Simulation summary

Crystal & Case & Method & Remark & Harmonic wavenumber of the guest with the glass held still (highest mode) [cm-1] & Harmonic wavenumber of the guest with the glass held still (2nd highest mode) [cm-1] \\
\hline
hydrogenated amorphous silicon-carbon alloy (a-SiC:H) with 42 at.% H (model composition Si$_{40}$C$_{44}$H$_{60}$) & one He atom, at the TS, bottleneck of one cell, d(center–nearest atom) = 1.83 Å in the unperturbed host, guest–host d$_{min}$ = 1.92 Å for He···H & r2SCAN+rVV10 & the glass is a bond-switching model & 440 & 250 \\
glassy Si$_4$O$_5$N$_2$ & one He atom, static, min.-energy site, 1 cell, d(center–nearest atom) = 2.94 Å in pristine glass, min. contact d(He···O) = 2.94 Å & r2SCAN+rVV10 & a learned potential made the glass & 130 & 80 \\